Crystal, System, Method, Remark, Core-level Al 2p3/2 binding-energy shift (relative to the substrate's own line) [eV]
hydroxyl-terminated α-Al2O3(0001) at a bridging OH coverage of 15.3 nm⁻², "Al atom (bonded to 2 C and Cl, and to O of the surface) of intact adsorbed AlMe2Cl, adsorbed at an areal density of 0.73/nm²", HSE06 ΔSCF on r²SCAN+rVV10 geometries, "its lab check passed, but had no case like this", 0.06